Computed values

Ga-doped wurtzite AlN with Ga on 16.7% of cation sites, zero external stress, random alloy modelled by one Al₄₀Ga₈N₄₈ SQS by HSE (remark: the same calculation in r2SCAN+rVV10 missed its lab check) → optical permittivity perpendicular to c 4.28, optical permittivity along c 4.44